Computed values

## amorphous InGaZnO4, O atom (bonded to 1 In and 2 Ga; 3.05 Å from the defect) at an O vacancy holding two H (charge 0; as two H on metals; the missing O was bonded to 2 In and 1 Zn; nearest metals In at 2.0 Å, In at 2.4 Å, Zn at 3.2 Å, Ga at 3.3 Å and Ga at 3.6 Å)
LAK on r2SCAN geometries results
remark: such values missed their lab check; a learned potential made the glass
NQCC C_Q for ¹⁷O: 5.48 MHz